## (0001) face of bare rhenium, ordered monolayer of the thiol C10H5F17S (R-SH → RS* + ½ H2, R = 1H,1H,2H,2H-perfluorodecyl), grafting density 2.54 molecules/nm², 1 per simulation cell
BEEF-vdW on rev-vdW-DF2 geometries results
remark: not checked against measurements
reaction energy per molecule (from the uncoated surface and the gas, negative if favourable): -2.30 eV
work function of the uncoated surface: 5.22 eV

## decomposition of surface-bound SiH₂I₂ to surface-bound SiH₂I and I on Si-terminated TaSi₂(101̄2) bearing an I precoverage of 6.5 per nm², lateral cell area: 1.53 nm²
optB88-vdW//rev-vdW-DF2 results
remark: not checked against measurements; the surface itself rearranges; an adsorbed state may be short-lived; it may split as it lands; the layer rearranges into a higher form than its reference, and a lower one may exist; the search may have missed a lower arrangement of the layer
reaction energy (each species adsorbed separately): 1.61 eV

## NH₂NH* → NHNH* + H* on Pt(111)
RPBE//rev-vdW-DF2 results
activation barrier from the adsorbed reactant: 1.01 eV

## homogeneous gas reaction in which GeH₄ and SiCl₄ swap ligands to yield GeH₃Cl and SiHCl₃
transition-state theory with Eckart tunneling on r2SCAN-D4//ωB97X-D3(BJ) results
remark: not checked against measurements
log10 of the rate constant in cm³ molecule⁻¹ s⁻¹ (100 °C, high-pressure limit): -39.8
log10 of the rate constant in cm³ molecule⁻¹ s⁻¹ (200 °C, high-pressure limit): -34.1
log10 of the rate constant in cm³ molecule⁻¹ s⁻¹ (300 °C, high-pressure limit): -30.4
log10 of the rate constant in cm³ molecule⁻¹ s⁻¹ (400 °C, high-pressure limit): -27.7

## gas-phase proton-transfer reaction MoCl₂F₂ + HF → MoClF₃ + HCl
ωB97X-D3(BJ) results
reaction entropy at 298 K and 1 bar: 0.9 J/(mol K)
zero-point contribution to the reaction enthalpy: -4.6 kJ/mol

## a-InGaZnO₄ surface at a coverage of 6.9 OH/nm², band of the Hf-O stretch of O bonded to Hf and two Zn (mixed with the Zn-O stretch of O bonded to Hf and two Zn; skeletal bend at Zn bonded to four O; one mode per cell) at the reacting site after the step O-HfCl3* + H2O → O-HfCl2(OH)* + HCl (earlier: HfCl4 binds at O-H and loses Cl as HCl), A_cell = 1.2 nm²
GGA-PBEsol results
remark: one small patch, and a learned potential made the glass; other bonds also changed, which the equation doesn't show; the product may have lower forms
mean length of the stretching bonds: 1.962 Å

## amorphous In-Ga-Zn oxide (In:Ga:Zn = 3:1:1), O atom (bonded to 2 In, 1 Ga and 1 Zn; 3.00 Å from the defect) at interstitial H (charge +1; as a hydroxyl; nearest metals In at 2.6 Å, Ga at 2.7 Å, In at 2.7 Å, In at 2.9 Å and In at 3.0 Å)
r²SCAN results
remark: not checked against measurements; a learned potential made the glass; without the cell's charged background, about 0.2 eV higher per unit of positive charge; with the core hole its sign may differ
initial-state O 1s binding-energy shift (relative to its element's mean in the defect-free film): 0.62 eV
initial-state O 1s binding-energy shift (relative to the same atom without the defect): 0.11 eV

## hydrogen interstitial defect in a-Sn-Zn-O, Sn/Zn = 1/2, charge state +1, OH group bound to Sn (2.02 Å) and Zn (2.02 Å) through O, H···O distance to the next O 1.85 Å
r²SCAN results
remark: a learned potential made the glass; this method's wavenumbers just missed their lab check
harmonic O-H stretch wavenumber: 3352 cm-1
O-H bond length: 0.985 Å
Bader charge of H: 0.63 e

## wurtzite zinc oxide, Ag_Zn-Na_Zn associate, charge 0, spin 1, about Cs symmetry, nucleus: Na with 4 O at 2.17 to 2.24 Å, part of the defect, 3.2 Å from the atom with the most spin
r2SCAN on HSE06 geometries results
remark: the isotropic part lacks core polarization
isotropic ²³Na hyperfine coupling a: -1.70 MHz
axial ²³Na hyperfine coupling b (A∥ = a + 2b): 0.42 MHz

## elementary reaction WO₂* → WO* + O* on Si-terminated WSi₂(112) (tetragonal phase) at a preadsorbed Si coverage of 16.9 nm⁻², lateral cell area: 1.24 nm²
optB88-vdW//rev-vdW-DF2 results
remark: the same calculation in rev-vdW-DF2 missed its lab check on clean surfaces' barriers; the surface itself rearranges; the layer rearranges into a lower form than its reference; the layer has a lower arrangement that the search missed
reverse activation barrier from the separately adsorbed products: 1.07 eV

## 4H-silicon carbide, P_C-Cᵢ associate, C site with quasi-cubic stacking, spin magnetic moments of 1 μB in the +2 charge state and 0 μB in the +1 charge state, with the +1 state in a metastable atomic configuration
r²SCAN results
remark: the pair isn't bound at some charges
mass-weighted displacement ΔQ between the charge states (+2/+1): 1.51 amu^½ Å
largest displacement of an atom between the charge states (+2/+1): 0.34 Å

## 3C-SiC crystal (F-43m) with 1.5×10²¹ cadmium atoms per cubic centimeter incorporated on 3.12% of its carbon sites, neutral dopants in a periodic supercell, undoped r2SCAN lattice parameters, without SOC
LAK on r2SCAN geometries results
remark: not checked against measurements; its carriers are neither clearly free nor bound
mean energy of the minority-spin Cd p level in the conduction band (above the valence band edge): 2.86 eV
bottom of the minority-spin Cd p level in the conduction band (above the valence band edge): 2.70 eV
top of the minority-spin Cd p level in the conduction band (above the valence band edge): 3.10 eV
filling of the minority-spin Cd p level in the conduction band: 0.0 %
share on Cd of the minority-spin Cd p level in the conduction band: 28 %

## Ni₂Al₃ intermetallic in P3̄m1, #164, vacancy-assisted tungsten migration, Al-site species + V_Al pair, chemical-potential range cut off by elemental precipitation or spontaneous vacancies, stability against other compounds not imposed
RPBE on r2SCAN geometries results
remark: the same calculation in r2SCAN missed its lab check; diffusion in real samples may be far faster
activation energy of diffusion with equilibrium vacancies (Ni-rich): 2.68 eV
activation energy of diffusion with equilibrium vacancies (Al-rich): 3.67 eV

## initially bare rutile GeO2(110), after replacing 3.7 O per nm² by S, reaction O(surface) + 1/2 S2(g) → S(surface) + 1/2 O2(g), A = 1.07 nm² per surface cell
rev-vdW-DF2//r2SCAN+rVV10 results
remark: not checked against measurements; a rebuilt layer, which a real surface needn't reach; sensitive to the slab's thickness
mean reaction energy (from zero up to this coverage): 1.74 eV

## Al2Sc in Fd-3m, free-standing 1.16 nm thick (110) film, 9 atomic layers, both faces Al-terminated, 300 K, current along [001]
RPBE on rescaled r2SCAN geometries results
remark: not checked against measurements
ballistic conductance per width (Fermi level shifted by -0.2 eV): 8.41 G₀/nm
ballistic conductance per width (Fermi level shifted by -0.1 eV): 7.71 G₀/nm
ballistic conductance per width (Fermi level shifted by +0.1 eV): 4.80 G₀/nm
ballistic conductance per width (Fermi level shifted by +0.2 eV): 6.13 G₀/nm

## monoclinic ZrO2 in P21/c, Sr on Zr's site, charge -1, spin 1/2, about C1 symmetry, nucleus: Zr with 7 O at 2.05 to 2.26 Å, 6.83 Å from the atom with the most spin
PBEsol on HSE06 geometries results
remark: this charge is never the stable one; the isotropic part lacks core polarization
axial ⁹¹Zr hyperfine coupling b (A∥ = a + 2b): -0.46 MHz

## second saddle point on the aqueous HO₂⁻ oxidation pathway of the Si-Si bond of Si(SiH₃)F₂-SiH₃, a silicon cluster model, 1 further explicit water, etchant at 1 mol/L, multistep oxidation; at this point: Si-O forms and Si-O breaks
B3LYP-D4/C-PCM results
Si-Si distance (bond to the leaving group): 2.345 Å
magnitude of the imaginary frequency: 66 cm-1

## gas-phase protolysis TaH3Cp2 + CH3C(O)OH → TaH3(CH3C(O)O)Cp + CpH
ωB97M-V//ωB97X-D3(BJ) results
remark: this method missed its lab check on transition metals' reaction enthalpies
reaction enthalpy at 298 K: 69.7 kJ/mol
Gibbs energy of reaction at 100 °C and 1 bar: 58.1 kJ/mol
Gibbs energy of reaction at 200 °C and 1 bar: 55.5 kJ/mol
Gibbs energy of reaction at 300 °C and 1 bar: 52.9 kJ/mol
Gibbs energy of reaction at 400 °C and 1 bar: 50.5 kJ/mol

## α-cristobalite SiO₂(101) surface with 4.9 single silanol groups per nm², band of the Hf-O stretch of OH bonded to Hf (mixed with the bend of OH bonded to Hf; the 3rd highest in wavenumber of 3 such; 2 modes per cell) at the reacting site before the step Hf-O-H* + TiCl4 → Hf-O-TiCl3* + HCl (earlier: HfCl4 binds at O-H and loses Cl as HCl, then H2O replaces the grafted group's Cl with OH, releasing HCl (three times)), A_cell = 1.6 nm²
rev-vdW-DF2 results
remark: not checked against measurements
infrared intensity (per cell, field normal to the surface): 5.3 km/mol

## amorphous In-Ga-Zn-O (In:Ga:Zn = 3:2:1), Zn atom (bonded to 4 O; to 5 O without the defect; 3.47 Å from the defect) at an O vacancy holding one H (charge -1; as H on metal; the missing O was bonded to 1 In and 2 Ga; nearest metals Ga at 1.8 Å, In at 2.4 Å, Ga at 2.8 Å, In at 3.4 Å and Ga at 3.5 Å)
r²SCAN results
remark: not checked against measurements; a learned potential made the glass; it may ionize in a larger cell; metals trap two of the electrons, and in HSE06 such forms are almost never as stable as charge +1; without the cell's charged background, about 0.2 eV higher per unit of positive charge; with the core hole its sign may differ
initial-state Zn 1s binding-energy shift (relative to its element's mean in the defect-free film): 0.26 eV
initial-state Zn 1s binding-energy shift (relative to the same atom without the defect): 0.07 eV

## amorphous In-Zn mixed oxide with a molar In-to-Zn ratio of 1:1, O atom (bonded to 1 In and 2 Zn at 1.97 to 2.11 Å), sample 7, generated by quenching, no defect introduced
r²SCAN results
remark: such values missed their lab check; a learned potential made the glass; the sign means little, as η is near 1
quadrupole coupling C_Q of ¹⁷O: -3.54 MHz
field-gradient asymmetry η: 0.98

## a-HfO₂/ML-MoS₂, Hf atom (bonded to 5 O at 1.95 to 2.24 Å and 1 F at 2.18 Å; bonded to the added F; 2.3 Å into the amorphous HfO2 from the interface) at an O vacancy with added F (charge +1; 1.0 Å into the amorphous HfO2 from the interface) in a stack
PBEsol ΔSCF on HSE06+D3(BJ) geometries results
remark: atoms' shifts narrowly missed their lab check; one small model of the interface; the frozen core made Hf's shifts 21% too large in test molecules
core-level Hf 4f binding-energy shift (relative to the same atom without the defect): 0.65 eV
initial-state part of the Hf 4f shift (relative to the same atom without the defect): 0.60 eV
final-state (screening) part of the Hf 4f shift (relative to the same atom without the defect): 0.05 eV

## NbAs (niobium arsenide) in I4₁md, #109, unsupported 0.69-nm-thick nanosheet with (100) faces, made, 4 atomic layers thick, top surface covered by an ordered nitrogen overlayer at 2.4 atoms nm⁻², T = 300 K, current ∥ [001]
r²SCAN results
remark: not checked against measurements; magnetic here, unlike the bulk, perhaps spuriously; functionals differ widely on its moments
ballistic conductance per width: 0.708 G₀/nm
ballistic conductance per cross-sectional area: 0.0791 ×10¹⁵ S/m²
ratio to the bulk's ballistic conductance per area: 3.81
ratio to the bulk's conductivity (at the same constant relaxation time): 1.10
share of the ballistic conductance in the majority spin channel: 49 %

## substitutional Cu on the Ni site at the Σ5(210)[001] symmetric tilt grain boundary of CsCl-type NiAl, areal solute density 5.45 atoms/nm²
r2SCAN + Landauer transport results
remark: this method missed its lab check on pure metals' clean boundaries; may not be converged
specific resistance added to the clean boundary's: 0.091 fΩ m²
specific resistance: 0.908 fΩ m²
mean electron reflection probability: 48.0 %
Landauer conductance per area: 0.5287 ×10¹⁵ S/m²